We ran Stillinger-Weber (force field) on orthorhombic CdZn₃Se₂Te₂ (Pmm2) (remark: without LO-TO splitting) and found that its top zone-centre optical mode is 314 cm-1.
We ran EAM (force field) on monoclinic Co₃Pt₂Cu (C2/m) and found that its lowest zone-centre optic mode frequency (negative when imaginary) is 81.31 cm-1.
We ran HSE06 hybrid DFT on monoclinic Rh₃ReAs₄ (Pm) ((001) biaxial strain, ε = +2%) and found that its calculated VBM–CBM gap is 0.00 eV.
We ran r2SCAN meta-GGA on hexagonal VCo₇ (P6̄m2) (remark: doubtful: the result may have an error that comes from the set-up or the analysis) and found that its lowest zone-centre optic mode frequency (negative when imaginary) is 45.19 cm-1.
When tetragonal MnIr₂Al₃ (P4/mmm) ((110) biaxial strain, ε = -2.4%) is calculated with DFT (PBEsol), the out-of-plane strain ε_⊥ for the (110) orientation is 1.693 %.
When triclinic C₆H₂Al₂Cl₂O₄ (P1̄) is calculated with r2SCAN+D3(BJ), the formation energy from the elements is -1.02 eV/atom.
When rhombohedral MgLa₂ZrO₆ (R3̄) ((0001) biaxial strain, ε = +1%) is calculated with r2SCAN+rVV10, the average volume per atom is 13.2 A^3/atom.
We ran DFT (PBEsol) on hexagonal K₆AsBi (P6̄m2) ((101̄0) biaxial strain, ε = -1%) and found that its average volume per atom is 39.9 A^3/atom.
When ZrTeSe4 (C2/m) is calculated with PET-OMat-S+D3(BJ) (machine-learned potential), the average volume per atom is 25.9 A^3/atom.
We ran r2SCAN+D3(BJ) on hexagonal NbMo₂Se₄Te₂ (P6̄m2) (+1.6% axial strain in the [112̄0] direction) (remark: doubtful) and found that its DOS within ~0.2 eV of E_F is 0.280 states/eV per atom, its E_strained − E_unstrained is 1.535 meV/atom and its uniaxial stress σ (positive in tension) is 1.094 GPa.
We ran SevenNet-l3i5 (machine-learned potential) on tetragonal MnNi₆In (P4/mmm) and found that its formation energy from the elements is -0.10 eV/atom.
We ran TM on tetragonal TaTiPt₂ (P4/mmm) and found that its formation energy from the elements is -0.60 eV/atom.
When orthorhombic Nb₂CoAl₃ (Cmmm) is calculated with DFT (PBEsol), the magnetic moment is 0.09 μ_B/atom.
We ran MACE-MPA-0 (machine-learned potential) on monoclinic CaTiGe₂O₇ (C2) ((001) biaxial strain, ε = +1%) and found that its E_strained − E_unstrained is 1.368 meV/atom and its mean in-plane normal stress in the tension-positive convention is 1.709 GPa.
When NiTeMoO6 (P21212) is calculated with r2SCAN+rVV10 (remark: not the ground state), the formation energy from the elements is -1.59 eV/atom.
When rhombohedral InGa₄N₂As₃ (R3m) (+1.2% axial strain in the [112̄0] direction) is calculated with HSE06 hybrid DFT, the calculated VBM–CBM gap is 0.00 eV.